## BiMg₂Rb₂Sb (space group P4mm), on the lattice of K2Mg2SbBi
GW (G₀W₀@PBE) results
calculated smallest direct gap: 1.353 eV

## GeO₂Zn (space group C2/m), at 4.5 GPa
HSE06@PBE results
calculated smallest direct gap: 2.725 eV

## CaF2 (space group Fm-3m)
GW (G₀W₀@PBE) results
calculated smallest direct gap: 10.94 eV
observed: smallest direct gap 11.7 eV (fluorite, single crystal, Γ15-Γ1 interband transition, above exciton peak, reflection spectra)

## ordered Hf₀.₅Zr₀.₅O₂ (space group P-4m2), -1.6% uniaxial strain along [110]
WC results
calculated smallest direct gap: 4.242 eV

## HfSeTe, freestanding sheet, +1.5% biaxial strain in its plane
DFT (r2SCAN) results
calculated smallest direct gap: 1.097 eV

## rutile magnesium fluoride (space group P4₂/mnm), -0.8% uniaxial strain along [110]
GW (G₀W₀@PBE) results
calculated smallest direct gap: 11.15 eV
observed: unstrained MgF2 (P42/mnm): band gap 12.2 eV

## akimotoite (MgSiO3) (space group R-3), -3% biaxial strain in the (0001) plane
GW (G₀W₀@PBEsol) results
calculated smallest direct gap: 9.028 eV
observed: unstrained MgSiO3 (enstatite, Pbca): band gap 8.8 eV (300 K, normal-incidence specular reflectance)

## LaTaO4 (space group P-4m2)
MS2 results
calculated smallest direct gap: 2.706 eV